Ge1 O8 Ti3 (space group C222, orthorhombic); DFT-LDA; calculated band gap 2.44 eV